Computed values

Q: What does HSE06 give for K2HgBr4 (P21)?
A: The calculated band gap is 3.52 eV.

Q: What does HSE06 give for orthorhombic In1 La1 Se4 Sr2 (Cmmm, #65)?
A: The calculated band gap is 1.45 eV.

Q: What does r2SCAN+U give for monoclinic SrMoO3 (strontium molybdate(IV)) (C2/m, #12)?
A: The calculated band gap is 0.83 eV.

Q: What does HSE06 give for orthorhombic I6 La6 O5 (Pmm2, #25)?
A: The calculated band gap is 1.19 eV.